Simulation summary

[ωB97M-V//r2SCAN+rVV10] otherwise clean AlSb(110), reaction H* + H* → H2(g) (recombinative desorption) at two top atoms that face each other across a trough (Al-H and Sb-H), 1.61 nm² cell (remark: not checked against measurements): reaction energy ΔE_r to the isolated products = -0.23 eV, E_rxn, adsorbed final state, no desorption = -0.36 eV, E_des of the gaseous product = 0.14 eV
[DD-PBE0 on HSE06 geometries] hafnium zirconium oxide HfZrO4 (Pc), Ga_Hf–Sc_Hf, polar orthorhombic phase, Hf and Zr in alternate (001) planes, charge -1, spin 1/2, about C1 symmetry, nucleus: Sc with 7 O at 2.05 to 2.41 Å, part of the defect, 2.41 Å from the atom with the most spin (remark: this charge is never the stable one): N↑ − N↓ in the atom's Voronoi cell = -0.007 electrons
[PBEsol ΔSCF on r2SCAN+rVV10 geometries] pristine Co(0001), C atom (bonded to H and 2 C, and to 2 Co of the surface) of intact adsorbed MgCp2, at a coverage of 1.19/nm² (remark: its lab check passed, but had no case like this; partly dissociated, with a bond stretched by over 18%; at best metastable, as a reacted form is lower): BE(C 1s) relative to the Fermi edge with single-line experimental calibration = 284.72 eV
[HSE06 ΔSCF] amorphous HfO2 on amorphous Al2O3, O atom (bonded to 4 Al at 1.84 to 1.90 Å; 4.4 Å from the defect's centre; 3.5 Å into the amorphous Al2O3 from the interface) at an O vacancy (charge +2; 5.1 Å into the amorphous Al2O3 from the interface) in a stack (remark: atoms' shifts narrowly missed their lab check; one small model of the interface; includes a wider rearrangement of the stack): ΔBE (O 1s, same atom, with defect minus without) = 2.13 eV
[harmonic transition-state theory on optB88-vdW//rev-vdW-DF2] the reaction CO* → C* + O* on Ni-terminated δ-Ni2Si(100) (axes b < a < c) precovered with 5.7 CO per nm², 1.05 nm² cell (remark: the same calculation in rev-vdW-DF2 missed its lab check on clean surfaces' barriers): log10 k_f(200 °C) in s⁻¹ = -10.9, log10 k_f(300 °C) in s⁻¹ = -7.0, log10 k_f(400 °C) in s⁻¹ = -4.2, log10 of the reverse reaction rate per site in s⁻¹ at unit coverages and 300 °C = 7.2, base-10 logarithm of the reaction probability per incident gas molecule at 300 °C, if not blocked by the layer = -10.1
[PBEsol] ZB ZnO containing 16.7% manganese (cation basis), stress-free, Zn40Mn8O48 SQS supercell, one configuration (remark: not checked against measurements; an electronic state is unsure): cell length a = 4.571 Å
[r2SCAN molecular dynamics] (-111) surface of monoclinic HfO2, hydroxylated with 2.3 terminal and 2.3 bridging OH groups per nm², after exchange of OH for Cl at 3.1 per nm², recoil ejection of HfCl from the surface, 24.47 eV recoil along the outward surface normal applied to HfCl as a unit, bridging ligands included, 6 Hf-O, 1 Hf-Cl and 1 Cl-Hf surface bonds, Hf 2.51 Å beneath the topmost atom, 1.31 nm² supercell, T = 0 K, single MD trajectory, fragment taken as the kicked atoms with any ligands carried along, less any that detached: vertical rise of the escaping fragment at 11.8 fs = 0.55 Å, vertical rise of the escaping fragment at 22.3 fs = 1.00 Å, vertical rise of the escaping fragment at 35.8 fs = 1.55 Å, vertical rise of the escaping fragment at 47.8 fs = 2.01 Å, vertical rise of the escaping fragment at 62.8 fs = 2.53 Å, vertical rise of the escaping fragment at 77.8 fs = 3.02 Å
[r2SCAN+rVV10] (2×1) dimer reconstruction of silicon (100) bearing one chemisorbed hydrogen atom on each dimer atom, reaction Si-H* + SiMe3(NHSiMe3) → Si-NHSiMe3* + SiHMe3 (ligand's swap with surface hydrogen), 1.18 nm² supercell (remark: its k-points omit Γ, so the gap may be too wide): lowest unoccupied energy level of the product slab with respect to vacuum, without any gaseous by-product = -3.20 eV
[PBEsol] alpha-cristobalite SiO2 (101) surface carrying 4.9 × 10¹⁴ single silanols/cm², band of the bend of OH bonded to Si (mixed with the motion of the slab's own bonds; one mode per cell) at the reacting site before the step O-HfCl3* + H → O-HfCl2* + HCl (earlier: HfCl4 binds at O-H and loses Cl as HCl), cell area 1.6 nm² (remark: not checked against measurements; less sure, as it couples to atoms that were held; rough, from few k-points): I_IR per cell (in-plane, x + y) = 370 km/mol
[HSE06 on r2SCAN geometries] a-InGaZnO (In:Ga:Zn = 1:3:2), O atom (bonded to 1 In, 1 Ga and 1 Zn; 2.85 Å from the defect) at interstitial H (charge -1; as H on metal; nearest metals In at 1.8 Å, In at 2.3 Å, Ga at 2.4 Å, Ga at 2.7 Å and Ga at 3.1 Å) (remark: such values missed their lab check; a learned potential made the glass; usually not the lowest form at this charge; includes a lasting rearrangement of the glass): ¹⁷O quadrupolar coupling constant C_Q = 4.22 MHz
[RPBE ΔSCF on r2SCAN+rVV10 geometries] pristine Ta(110), O atom (bonded to 3 Ta of the surface; one of 3 alike) of reacted RuO4 (split into ORu (on Ta) and 3 × O (on Ta)), at a coverage of 0.81/nm² (remark: its lab check passed, but had no case like this; other products may be lower): BE(O 1s) relative to the Fermi edge with single-line experimental calibration = 530.57 eV
[rev-vdW-DF2] amorphous InGaZnO4 with 6.9 OH per nm², band of the bend of OH bonded to two Zn (the lower in wavenumber of 2 such; one mode per cell) at the reacting site after the step O-HfCl3* + H2O → O-HfCl2(OH)* + HCl (earlier: HfCl4 binds at O-H and loses Cl as HCl), 1.2 nm² cell (remark: not checked against measurements; one small patch, and a learned potential made the glass; other bonds also changed, which the equation doesn't show; the product may have lower forms; less sure, as it couples to atoms that were held): absolute IR intensity A per cell (E-field perpendicular to the surface) = 0.7 km/mol